DFT results

trigonal Cr5Ge [P-3m1] by r²SCAN -> atomic volume 13.6 A^3/atom
CrTeI [I41md] by HSE06 -> calculated smallest direct gap 1.39 eV
tetragonal manganese(II) oxide (MnO) [P4/nmm] by r2SCAN+U+rVV10 -> max. atomic moment 4.04 μB, magnetic polarization J 0.00 T, lowest energy among non-FM spin configurations, referenced to FM -215.8 meV per magnetic atom [experimental value: MnO (phase not stated): ordered moment = 4.58 μB (for Mn, type-II antiferromagnetic phase)]
monoclinic LaZr3N5 [C2/m] by r²SCAN -> density ρ 6.55 g/cm³, decomposition energy ΔE_d (compound minus competing phases) 6 meV per atom, energy of cohesion 6.80 eV per atom
triclinic Cu5O4F [P1] by r²SCAN -> density ρ 6.05 g/cm³, decomposition energy ΔE_d (compound minus competing phases) 31 meV per atom
tetragonal Hg2PoS [I-42d], start: HSE06 by G0W0@HSE06 with spin-orbit coupling -> G0W0 class margin 0.28 eV, E_inv (G0W0, negative for inverted bands) -1.31 eV, lasting inversion energy E_inv at the G_0W_0 level 0.00 eV
monoclinic InBS3 [Cc] by r2SCAN+rVV10 -> atomic volume 19.4 A^3/atom
triclinic Fe2Al2Si3 [P-1] by r²SCAN -> E_form -0.20 eV per atom
tetragonal Ba3MoO5 [I4/mcm] by r²SCAN -> density ρ 5.98 g/cm³, decomposition energy ΔE_d (compound minus competing phases) 133 meV per atom, energy of cohesion 5.47 eV per atom
rhombohedral HfTi4V6O16 [R-3m] by r2SCAN+U -> calculated bandgap 0.82 eV
AlSbO4 [Cmmm] by AFQMC on cohesion (with the RPA's size correction) -> AFQMC cohesive energy 5.23 eV per atom, correlation share of E_coh 42 %
monoclinic LiAsSe2 [Cc] by an optimally tuned hybrid (PBE-based) -> tuned fraction of short-range exact exchange 33.6 %, position variance ⟨r²⟩ − ⟨r⟩² of the tuning Wannier function 2.37 Å²
monoclinic CaSn(CO3)2 [P2_1/c] by r²SCAN -> calculated smallest direct gap 4.79 eV
hexagonal NaHgSb [P6_3mc] by r²SCAN -> total magnetic moment per atom 0.00 μ_B/atom
trigonal boron oxide (B2O3) [P3_2] by DD-r2SCANH -> calculated bandgap 12.78 eV [experimental value: B2O3 (α, hexagonal, P3121): band gap = 9.0 eV]
hexagonal FeSc2Al2O6N [P6_3mc] by r2SCAN+U -> max. atomic moment 3.63 μB, magnetic polarization J 0.00 T, lowest energy among non-FM spin configurations, referenced to FM -413 meV per magnetic atom
monoclinic Cs5KAsI3 [P2_1/m] by r²SCAN -> atomic volume 54.4 A^3/atom
CaMn3Ge [C2] by r²SCAN -> calculated bandgap 0.00 eV
triclinic Ti3S4F [P1] by r2SCAN+rVV10 -> E_form -1.95 eV per atom
monoclinic LiSrCuO2 [Cm] by r²SCAN -> E_form -1.95 eV per atom
trigonal MgZrAs2Se6 [P-31m] by r2SCAN+rVV10 -> E_form -0.67 eV per atom
monoclinic AgGa2As [C2] by r2SCAN+rVV10 -> atomic volume 20.0 A^3/atom
rhombohedral Y4FeAs4O [R-3m] by r2SCAN+rVV10 (remark: the magnetic order is undecided) -> max. atomic moment 0.96 μB, magnetic polarization J 0.00 T, magnitude of the spin polarisation P at the Fermi energy 0.00 %, lowest energy among non-FM spin configurations, referenced to FM -2 meV per magnetic atom
BiCuInSe4 [I-4m2] by r2SCAN+rVV10 -> total magnetic moment per atom 0.00 μ_B/atom
cubic Zr2Co3RhIn2 [Pn-3m], double counting: fixed, bands: r2scan, kelvin: 600 by r2SCAN+DMFT at 600 K with a fixed double counting, paramagnetic -> energy gap from paramagnetic DMFT 0.0 eV, largest persistent on-site moment along one axis in the paramagnetic DMFT solution 0.58 μB, largest DMFT instantaneous local moment m_inst along the spin quantisation axis 1.48 μB
monoclinic MoMn3As3 [C2/m] by r2SCAN+rVV10 (remark: the magnetic order is undecided) -> total magnetic moment per atom 1.11 μ_B/atom
cubic Rb3SmSb2 [Ia-3] by HSE06 (remark: 4f levels left out) -> calculated bandgap 1.75 eV
cubic CsCuTeS3 [P2_13] by r2SCAN+rVV10 -> density ρ 3.81 g/cm³, decomposition energy ΔE_d (compound minus competing phases) 53 meV per atom, energy of cohesion 3.28 eV per atom
tetragonal Fe3GaN4 [I-42m] by HSE06 -> calculated bandgap 2.11 eV
Na3AgSn2(OH)2F10 [P1] by HSE06 -> calculated bandgap 4.05 eV
AgGaSn2Bi4 [P3m1] by r2SCAN+rVV10 -> atomic volume 30.8 A^3/atom
rhombohedral KScO2 [R-3m] by r²SCAN -> atomic volume 13.7 A^3/atom